MnSiO3 (space group Pmma)
functional: DFT (r2SCAN)
remark: not the ground state
total magnetic moment per atom: 1.0 μB per atom

HfZrTi2As2 (hafnium zirconium titanium arsenide) (space group I4mm)
functional: DFT-PBEsol
lowest q = 0 optical phonon frequency ν_opt (minus sign if imaginary): 105.1 1/cm

Ge1 S2 Se6 Sn3 (space group P3m1), -0.8% biaxial strain parallel to (0001)
functional: r2SCAN+D3(BJ)
unit-cell parameter a: 3.699 angstrom
c-axis lattice parameter: 24.69 angstrom
D_calc: 5.487 g/cm³
average nearest-neighbor distance: 2.623 angstrom
shortest Ge–neighbor distance in the first coordination shell: 2.587 angstrom
longest Ge bond length in the first coordination shell: 2.589 angstrom

CdZn3S4 (cadmium zinc sulfide) (space group R3m), P = 3 GPa
functional: DFT-PBEsol
remark: without LO-TO splitting
ω_max(Γ): 360 1/cm

Ba1 O8 P2 Si1 (space group C2/m)
functional: MACE-MPA-0 (machine-learned potential)
ΔHf: -2.8 eV per atom

BeLiVO4 (beryllium lithium vanadium oxide) (space group I-4), +0.75% biaxial strain parallel to (100)
functional: DFT-PBEsol
volume per atom: 11 Å³ per atom

Nb-V compound NbV2 (space group I41/amd)
functional: HISS
theoretical bandgap energy: 0.0 eV

VNb2 (space group I4/mmm), on the lattice of VMo2
functional: hybrid DFT (HSE06)
lowest q = 0 optical phonon frequency ν_opt (minus sign if imaginary): 186.3 1/cm

BiNbO4 (space group C2/c)
functional: MACE-MPA-0 (machine-learned potential)
ΔHf: -2.2 eV per atom

calcite CaCO3 (space group R-3c), at 4 GPa
functional: DFT-PBEsol
lowest q = 0 optical phonon frequency ν_opt (minus sign if imaginary): 71.27 1/cm

rock-salt CaTe, -2.4% biaxial strain parallel to (001)
functional: DFT-PBEsol
lowest q = 0 optical phonon frequency ν_opt (minus sign if imaginary): 148.8 1/cm
lattice thermal conductivity (κxx + κyy + κzz)/3 at 300 K: 14.52 W m⁻¹ K⁻¹
phonon thermal conductivity perpendicular to the c-axis at 300 K: 16.70 W m⁻¹ K⁻¹
c-axis κ_lat at 300 K: 10.15 W m⁻¹ K⁻¹
isotopically pure lattice thermal conductivity κ_pure at 300 K, averaged over x, y and z: 15.30 W m⁻¹ K⁻¹

Ga2 Sb1 Te4 (space group I4/m)
functional: PET-OMAD-S (machine-learned potential)
GH: 16.90 GPa
modulus of elasticity (Hill average): 39.87 GPa
C11: 44.95 GPa
C12: 5.96 GPa
C13: 7.02 GPa
C33: 58.34 GPa

Ti6P (titanium phosphide) (space group P-31m)
functional: DFT-PBEsol
N(E) within ~0.2 eV of EF: 0.702 states/eV per atom
GH: 55.16 GPa
modulus of elasticity (Hill average): 141.9 GPa
C11: 209.8 GPa
C12: 63.62 GPa
C13: 67.55 GPa

Rb3WO3F3 (space group R3)
functional: DFT-PBEsol
effective mass of electrons: 2.55 m0

Ta-Nb-Au compound TaNb2Au6 (space group R-3m)
functional: DFT (LDA)
N(E) within ~0.4 eV of EF: 0.342 states/eV per atom
GH: 80.54 GPa
modulus of elasticity (Hill average): 215.8 GPa
frequency of the highest optical mode at Γ in the computed cell: 205.9 1/cm
enthalpy of mixing ΔH_mix from the P6/mmm end members NbAu2 and TaAu2: -0.595 meV per atom
ν (Hill average): 0.340

BaAl2Se4 (barium aluminum selenide) (space group Cccm)
functional: DFT-PBEsol
average high-frequency dielectric constant: 5.468
isotropically averaged refractive index n(λ → ∞): 2.338

Br4 Cl1 I1 In4 Rb2 (space group Cmmm)
functional: hybrid DFT (HSE06)
theoretical bandgap energy: 2.6 eV

SrPbCu4O4 (strontium lead copper oxide) (space group I-4m2)
functional: DFT (r2SCAN)
ΔHf: -1.1 eV per atom

H3F2 (space group P1), at 6 GPa
functional: DFT (LDA)
remark: without LO-TO splitting
ω_max(Γ): 4105 1/cm

rock-salt TaC (space group Fm-3m)
functional: AM05
remark: without LO-TO splitting
ω_max(Γ): 569 1/cm

YTaN2 (space group P63/mmc), on the lattice of ScTaN2
functional: DFT-PBEsol
N(E) within ~0.2 eV of EF: 0.036 states/eV per atom

Cu7Si (copper silicide) (space group Fm-3m), [110] axis strained uniaxially by -1%
functional: GFN1-xTB (tight binding)
volume per atom: 14 Å³ per atom

Ca-La-Pt compound CaLaPt (space group Cmcm)
functional: hybrid DFT (HSE06)
theoretical bandgap energy: 0.0 eV

Sb2 Se2 Te1 (space group R3m)
functional: HSE06+D3(BJ)
theoretical min. direct gap: 0.455 eV